DFT results

crystal	symmetry	functional	result
Ba$_{2}$InGa$_{3}$Sn$_{4}$ intermetallic	P$\bar{4}$m2	DFT (r2SCAN)	modulus of elasticity in shear 13.4 GPa; Young's modulus 36.6 GPa; negative ratio of transverse to axial strain 0.36; density ρ 6.29 g/cm^3; bulk modulus of elasticity 44.4 GPa; universal anisotropic index 5.7
Rb$_{2}$NaCmF$_{6}$	I4/m	r²SCAN shifted to the HSE06 gap	n$_{∞}$ 1.47; high-frequency dielectric constant ε$_{∞}$ 2.15; refractive index at a wavelength of 589 nm 1.47; double refraction at long wavelengths 0.002; birefringence at a wavelength of 589 nm 0.002; Abbe coefficient 86